Simulation summary

Al3 Co3 Si1 in R-3m, Si-site As, on 1 of 4 sublattice sites; MACE-MPA-0 (machine-learned potential); substitutional energy: 0.90 eV
Mo3NiB3 in Cmcm, Ta substituting for Mo (15-fold site), 1 in 18; SevenNet-l3i5 (machine-learned potential); substitutional energy: -0.57 eV
Zr8Al4CN3 in P-3m1, Pb substituting for Al (site 2 of 2), 1 in 12; PET-OMat-S (machine-learned potential); substitutional energy: 0.43 eV
Al1 Pt1 Ru1 Ti1 in P4mm, Ti-site Sc, on 1 of 8 sublattice sites; r²SCAN+SOC; substitutional energy: -0.37 eV
La5 N1 S4 in C2/m, La-site Gd (site 2 of 3), on 1 of 15 sublattice sites; r2SCAN; substitutional energy: 0.26 eV
Ca1 In1 Pd1 in P31m, Pd-site Pt (next to 3 Ca and 6 In), on 1 of 9 sublattice sites; LDA (remark: doubtful: it includes the strain energy of another functional's geometry); substitutional energy: -0.31 eV
D022 TiAl<sub>3</sub>, Al-site Zr (site 1 of 2), on 1 of 27 sublattice sites; optB88-vdW (remark: doubtful: it includes the strain energy of another functional's geometry); substitutional energy: 0.40 eV
Hf3Pd3Zn2 in P63/mcm, Cu substituting for Zn, 1 in 8; PET-OMat-S (machine-learned potential); substitutional energy: 0.41 eV
As2 K2 Si1 in Ibam, As-site S, on 1 of 12 sublattice sites; r2SCAN; substitutional energy: 0.00 eV
Li2 Mn1 Sc1 Se4 in P2/m, Se-site As (next to 3 Li, 2 Mn and 1 Sc), on 1 of 16 sublattice sites; r2SCAN (remark: doubtful: it includes the strain energy of another functional's geometry); substitutional energy: 1.73 eV
ordered GaSe<sub>0.5</sub>S<sub>0.5</sub> in R3m, S-site P, on 1 of 7 sublattice sites; PET-MAD-S 1.6 (machine-learned potential) (remark: doubtful: it includes the strain energy of another functional's geometry); substitutional energy: 1.45 eV
NaCaVO4 in Cmcm, Nb substituting for V, 1 in 4; r2SCAN; substitutional energy: -0.19 eV
C2 N2 Ta1 Ti3 in R-3m, Ta-site Zr, on 1 of 4 sublattice sites; PET-MAD-S 1.6 (machine-learned potential); substitutional energy: -0.26 eV
Ge2 Sc1 in Cmcm, Ge-site As (next to 2 Ge and 6 Sc), on 1 of 36 sublattice sites; LDA (remark: doubtful: it includes the strain energy of another functional's geometry); substitutional energy: -0.63 eV
C4 Hf2 Ta1 V1 in R-3m, Hf-site Nb, on 1 of 8 sublattice sites; r²SCAN+SOC; substitutional energy: 0.91 eV
Ir2 Sr1 Zn1 in R-3m, Ir-site Pt, on 1 of 16 sublattice sites; PBEsol; substitutional energy: -0.80 eV
Au3 Ca4 Sb1 in I4/mmm, Au-site Ni (14-fold site), on 1 of 12 sublattice sites; r2SCAN; substitutional energy: 2.22 eV
Ta2NbWSe8 in Pmm2, Bi substituting for Se (next to 1 Ta and 2 W), 1 in 16; r2SCAN (remark: doubtful: it includes the strain energy of another functional's geometry); substitutional energy: 2.23 eV
Ba2 Cu1 Ga7 in C222, Ga-site Zn (site 1 of 5), on 1 of 21 sublattice sites; HSE06; substitutional energy: 0.33 eV
Fe1 S4 Yb2 in I4<sub>1</sub>/amd, Fe-site Cu, on 1 of 4 sublattice sites; r2SCAN (remark: doubtful: it includes the strain energy of another functional's geometry); substitutional energy: -1.00 eV
NiAl2O4 in I41/amd, Au substituting for Ni, 1 in 4; PBEsol; substitutional energy: 2.73 eV
As2 Ge1 La4 in I-42d, Ge-site Pb, on 1 of 4 sublattice sites; PET-OMAD-S (machine-learned potential); substitutional energy: 0.59 eV
Ag1 Au5 Ga1 in P4/mmm, Ga-site Al, on 1 of 4 sublattice sites; HSE06 (remark: doubtful: it includes the strain energy of another functional's geometry); substitutional energy: -0.55 eV
Sb1 Sc2 Te1 in P4/mmm, Te-site Se, on 1 of 8 sublattice sites; SevenNet-0 (machine-learned potential); substitutional energy: -0.76 eV